DFT results

Within B3LYP-D4/C-PCM, the second transition state in the aqueous cleavage of the Si-F bond of SiH(SiH3)2-F (a cluster model of silicon after a halogen's etch) by OH⁻ (3 further explicit waters, etchant at 1 mol/L, associative path; at this point: Si-F breaks) is found to have a Si-F distance (bond to the leaving group) of 2.117 Å and a magnitude of the imaginary frequency of 88 cm-1.
A Zn atom (bonded to 4 O at 1.93 to 2.01 Å) in low-density a-InGaZnO4 (ρ = 5.24 g/cm³) (defect-free, quenched sample 5) was studied in LAK on r2SCAN geometries (remark: such values missed their lab check; a learned potential made the glass; the sign means little, as η is near 1), where its quadrupole coupling C_Q of ⁶⁷Zn equals 10.6 MHz.
Within HSE06 on r2SCAN geometries, Sb-substituted Ge (Fd-3m, dopant site fraction 3.12%, dopant density 1.4×10²¹ cm⁻³) (periodic array of neutral dopants, at the undoped r2SCAN lattice, no spin-orbit coupling, conduction band edge taken at L) (remark: not checked against measurements; the band edge that is followed isn't the host's outermost in this method) is found to have a calculated band gap of the undoped host of 0.733 eV.
The reaction Al* + 3 F* + CH3OH(g) → Al vacancy + AlF2(OCH3)(g) + HF(g) at a top Al atom (originally bonded to 2 O and 2 F) on amorphous Al2O3 with 7.2 F per nm² (1.11 nm² cell) was studied in RPBE//r2SCAN+rVV10 (remark: r2SCAN+rVV10 missed its lab check on which materials etch; one patch of a glass that a learned potential made; the surface is metastable, as it has a lower form), where its overall reaction energy per atom removed equals 2.27 eV.